Computed values

- amorphous SiO<sub>2</sub> with 4.1 OH/nm², band of the O-H stretch of hydrogen-bonded OH bonded to Si (one mode per cell) at the reacting site before the step O-H* + O-HfBr3* → (O)2HfBr2* + HBr (earlier: HfBr4 binds at O-H and loses Br as HBr), 1.5 nm² cell: r2SCAN+rVV10 (remark: not checked against measurements; one small patch, and a learned potential made the glass) per-cell infrared absorption intensity for light polarized normal to the surface 22 km/mol
- otherwise H-covered Si(110), band of the Si-H stretch of SiH bonded to Ge and two Si (one mode per cell) beside the reacting site before the step Si2H6(g) → Si2H5* + H* (at two bonded surface atoms (bare Ge and bare Ge)), 1.3 nm² cell: PBEsol (remark: not checked against measurements) per-cell infrared absorption intensity for light polarized normal to the surface 8.6 km/mol
- β-Si<sub>3</sub>N<sub>4</sub>(0001) with surface densities of 6.0 nm⁻² for NH<sub>2</sub> and 6.0 nm⁻² for NH, band of the scissor of NH2 bonded to Si (one mode per cell) at the reacting site before the step N-HfCl3* + N2H4 → N-HfCl2(NHNH2)* + HCl (earlier: HfCl4 binds at N-H and loses Cl as HCl), 1.5 nm² cell: r2SCAN+rVV10 (remark: not checked against measurements) per-cell infrared absorption intensity for light polarized normal to the surface 24 km/mol